Within AFQMC, B3 BeS is found to have a B0 of 101 GPa. As measured, it has a bulk modulus of 105 GPa.

SiGeN2 in Pmn21 was studied in PET-OMat-S (machine-learned potential), where its B0 equals 107 GPa.

Within DFT-PBEsol, Al2Ru3Nb in Cmmm is found to have a B0 of 236 GPa.

Within DFT-PBEsol, CaLa2ZrO6 in R3 is found to have a B0 of 112 GPa.

Ag3RbSe2 in P-3m1 was studied in PET-MAD-S 1.6 (machine-learned potential), where its B0 equals 16 GPa.

Within DFT-PBEsol, AgHg2GaSe3S in Cm is found to have a B0 of 56 GPa.

Within DFT-PBEsol, CaLaNS in R3m is found to have a B0 of 86 GPa.

Within rigid-ion Morse (force field), Ca2GeO4 in Fddd is found to have a B0 of 91 GPa.